First-principles data

HSE06 predicts that Ba2 O3 Sr2 [Cmm2] (remark: doubtful: it includes the strain energy of another functional's geometry) has a ΔE_mix vs. P-43m Ba4O3 and P-43m Sr4O3 of 11.28 meV atom⁻¹.